Simulation summary

Within DFT-LDA, cadmium replacing indium (Cd_In) in InAl₃O₆ (space group R3) (1-in-4 replacement) (remark: doubtful) is found to have a net spin moment of the cell of 0.000 μB and a largest spin moment on one atom of 0.000 μB. Within WC, neutral gallium on the arsenic site (Ga_As) in Ga₂NAs (space group P4̄m2) (periodic cell with 32 atoms) (remark: doubtful: the moment doesn't fit the electron count, so bands are partly filled on this k-mesh) is found to have a net spin moment of the cell of 0.728 μB and a largest spin moment on one atom of 0.076 μB. Fluorine replacing oxygen (F_O) (next to 2 W) in WO₃ (space group Cmcm) (8.33% F-doped) was studied in DFT (PBE) (remark: doubtful), where its net spin moment of the cell equals 0.207 μB and its largest spin moment on one atom equals 0.052 μB. Within DFT (PBEsol), a neutral hafnium vacancy defect (Vac_Hf) (site 2 of 2) in Hf₃ZrO₈ (space group Pmm2) (periodic cell with 24 atoms) (remark: doubtful) is found to have a net spin moment of the cell of 4 μB.